orthorhombic ZnSnSeTe (No. 38) | LDA | lowest zone-centre optic mode frequency (negative when imaginary) -87.63 cm^-1
rhombohedral zinc indium manganese sulfide (Zn₂In₃MnS₈) (No. 166) | SevenNet-l3i5 (machine-learned potential) | lowest zone-centre optic mode frequency (negative when imaginary) 41.41 cm^-1